DFT results

Task: estimate the rigid-ion Morse (force field) result for magnesium orthogermanate (space group Imma, #74) (+2% uniaxial strain along [001], other dimensions held).
Answer: lowest q = 0 optical phonon frequency ν_opt (minus sign if imaginary) 144.6 cm⁻¹

Task: estimate the M06-SX result for HgZn3Se2Te2 (space group P3m1, #156).
Answer: computed energy band gap 0.54 eV

Q: What does DFT-PBEsol give for CdHgSTe (space group R3m, #160) (remark: without LO-TO splitting)?
A: The maximum zone-center phonon frequency (no LO-TO splitting) is 280 cm⁻¹.

Task: estimate the DFT-PBEsol result for AlInWO6 (space group P312, #149) (remark: without LO-TO splitting).
Answer: maximum zone-center phonon frequency (no LO-TO splitting) 831 cm⁻¹

Task: estimate the DFT-r2SCAN result for NbAu (space group P4/nmm, #129).
Answer: mean density of states in a window of roughly ±0.2 eV centred on E_F 0.816 states/eV per atom and mean Fermi velocity ⟨v_F⟩ 4.969 10⁵ m/s

Task: estimate the DFT-r2SCAN result for Ba2LaRuO6 (space group R-3, #148) (-1.5% biaxial strain in the (0001) plane) (remark: not the ground state; without LO-TO splitting).
Answer: maximum zone-center phonon frequency (no LO-TO splitting) 757 cm⁻¹

Q: What does DFT-PBEsol give for Hf2VNbN4 (space group P3m1, #156)?
A: The lowest q = 0 optical phonon frequency ν_opt (minus sign if imaginary) is 92.42 cm⁻¹, the ρ_ab (phonon-limited, 300 K) is 61.67 μΩ-cm, the phonon contribution to the c-axis resistivity at room temperature is 49.76 μΩ-cm, the λ_ep is 0.486 and the electron mean free path λ (300 K) is 3.377 nm.

Task: estimate the DFT-r2SCAN result for K2ScSbTe3S (space group Pm) (+2.4% uniaxial strain along [001], other dimensions held).
Answer: computed energy band gap 1.66 eV

Q: What does DFT-PBEsol give for HfCu4Ga (space group F-43m, #216)?
A: The resistivity ρ at 300 K is 56.1 μΩ-cm.

Q: What does rVV10 give for TiZr2S2Se4 (space group C2/m, #12) (+1.5% biaxial strain in the (010) plane) (remark: without LO-TO splitting)?
A: The maximum zone-center phonon frequency (no LO-TO splitting) is 296 cm⁻¹.

Q: What does DD-RSH-CAM give for ScMoN3 (space group Ama2) (+4.5% biaxial strain in the (100) plane, other dimensions held)?
A: The computed energy band gap is 1.86 eV.

Task: estimate the DFT (LDA) result for V5Mo (space group P-3m1).
Answer: mean density of states in a window of roughly ±0.2 eV centred on E_F 1.460 states/eV per atom

Task: estimate the DFT-HSE06 result for Cs3Rb5Se4 (space group Pm, #6).
Answer: crystal density 3.725 g/cm³, average nearest-neighbor distance 3.472 Å, a 8.796 Å, b-axis lattice constant 5.419 Å, cell parameter along the c axis 10.68 Å and conventional unit-cell parameter β 90.24 degrees

Q: What does DFT-HSE06 give for TaIrPtZn (space group I-4m2, #119)?
A: The cell volume per atom is 14.9 Å3/atom.

Q: What does DFT (LDA) give for calcium peroxide (space group C2/c, #15) (-4.5% biaxial strain in the (001) plane, other dimensions held)?
A: The energy relative to the unstrained structure is 45.47 meV per atom and the mean in-plane stress σ_∥ (positive = tensile) is -15.42 GPa.

Task: estimate the optB86b-vdW+U result for Cd4S2SeTe (space group I-42m).
Answer: cell volume per atom 28.5 Å3/atom

Task: estimate the DFT-PBEsol result for Pb6SSe3Te2 (space group Pmm2, #25) (remark: without LO-TO splitting).
Answer: maximum zone-center phonon frequency (no LO-TO splitting) 184 cm⁻¹

Task: estimate the DFT-HSE06 result for LaSc2AlN4 (space group Pmmm, #47) (on the lattice of YSc2AlN4) (remark: without LO-TO splitting).
Answer: maximum zone-center phonon frequency (no LO-TO splitting) 717 cm⁻¹

Q: What does DFT-PBEsol give for CuMnAs (space group P4/nmm) (-3% biaxial strain in the (001) plane) (remark: not the ground state)?
A: The lowest q = 0 optical phonon frequency ν_opt (minus sign if imaginary) is 81.61 cm⁻¹.

Q: What does DFT-PBEsol give for MgCdO2 (space group R3m, #160)?
A: The electron band mass is 0.18 mₑ.

Task: estimate the r2SCAN+rVV10 result for CaCoRuGe2 (space group I-4m2, #119).
Answer: E_form -0.48 eV atom⁻¹

Q: What does GW (G₀W₀@HSE06) give for NaInZrF6 (space group P312)?
A: The computed min. direct gap is 7.672 eV.

Q: What does PBEsol+DMFT give for Ca5VO6 (space group C2/m, #12) (-2% uniaxial strain along [010]) (remark: not the ground state)?
A: The max. long-lived d moment (PM state) is 2.934 μ_B and the largest unscreened (instantaneous) d-shell local moment is 3.003 μ_B.

Q: What does SOGGA give for CsMgBiBr6 (space group P312, #149)?
A: The elastic stiffness coefficient c33 is 13.15 GPa, the elastic stiffness coefficient c44 is 5.17 GPa, the Voigt-Reuss-Hill Poisson ratio ν_VRH is 0.339, the polycrystalline P-wave velocity is 2.182 km s⁻¹, the isotropic aggregate V_S is 1.076 km s⁻¹ and the Debye temperature from elastic constants is 105.9 K.